Calculated properties

Within MACE-MPA-0 (machine-learned potential), PtPd<sub>2</sub>MnO<sub>6</sub> (Cmmm) is found to have an atomic volume of 11.7 Å^3/atom.